{"compound": "bixbyite In₂O₃", "space_group": "#206", "system": "substitutional Ag on the In site (Ag(In)) (site 1 of 2), substituted fraction x = 1/16", "method": "r²SCAN", "substitution energy E_sub [eV]": 5.16}
{"compound": "orthorhombic V₃AsN", "space_group": "#63", "system": "substitutional C on the N site (C(N)), substituted fraction x = 1/6", "method": "r²SCAN", "substitution energy E_sub [eV]": 1.11}
{"compound": "tetragonal LaSc₅Al₄", "space_group": "#123", "system": "substitutional Y on the La site (Y(La)), substituted fraction x = 1/4", "method": "PET-OMat-S (machine-learned potential)", "substitution energy E_sub [eV]": -0.08}
{"compound": "Co3N", "space_group": "P6322", "system": "Se substituting for N, 1 in 6", "method": "MACE-MPA-0 (machine-learned potential)", "substitution energy E_sub [eV]": 2.25}